With perturbation theory (r2SCAN), we obtain for chalcopyrite-type zinc tin diphosphide (temperature: 600, bands: hse06, carriers: electrons, doping: 19) an ε_∞ used in AMSET of 10.5.